First-principles data

Fe5TmB2 in Immm, no. 71 was studied in r2SCAN meta-GGA, where its calculated density equals 8.46 g cm⁻³, its E$_{hull}$ (compound itself excluded from the hull) equals 24 meV atom⁻¹ and its electronic density of states at the Fermi level N(E$_{F}$) equals 0.36 per eV per atom.
Within r2SCAN meta-GGA, the (20-21) surface of SnSi3O8 in P3221 is found to have a surface energy γ of 1.1 J/m^2.